First-principles data

Compound	System	Theory	Remark	Energy change on reactive adsorption of the gas-phase molecule (negative if exothermic) [eV]
BCl3 on a clean silicon (100) surface, p(2×2) reconstruction with asymmetric (buckled) dimers	coverage 0.85 per nm², reacted: split into BCl2 (on Si) and Cl (on Si), 1 B-Cl bond opened	r2SCAN+rVV10	this method missed its lab check; other products may be lower	-2.37